Compound	Symmetry	Method	E_f [eV/atom]
LiLuTeSe	R3m	DFT-r2SCAN	-1.66